Simulation summary

Q: What does r2SCAN give for hexagonal NbPtSi (space group #189)?
A: The volume-normalised absorption cross-section of a small spherical particle in water over 400–700 nm is 13 μm²/μm³ and the volume-normalised absorption cross-section of a small spherical particle in water over 700–1350 nm is 4.6 μm²/μm³.